Ni-Al compound Ni3Al [Cmmm]
functional: BEEF-vdW
remark: doubtful
average electron speed at the Fermi level: 2.188 10⁵ m/s